Calculated properties

With r2SCAN meta-GGA, we obtain for a N interstitial (N<sub>i</sub>) in Pt (Fm-3m, no. 225) (most stable site, N next to 4 Pt) (remark: run without spin, though r2SCAN would give the crystal moments) a shortest N-Pt distance of 1.92 Å and a distance of N from the nearest ideal Pt site of 1.71 Å.